Simulation summary

formula  space group  theory  energy of formation [eV/atom]
Cr₆RuPd  Pm-3  RPA@r2SCAN  0.1